Q: What does r2SCAN+rVV10 give for SiH2(NEt2)2 adsorbed on a free monolayer of WS2 (coverage 0.72 per nm², intact)?
A: The closest nonbonded contact between adsorbate H and surface S is 2.85 Å and the largest change in Si-N bond length on adsorption is 0.019 Å.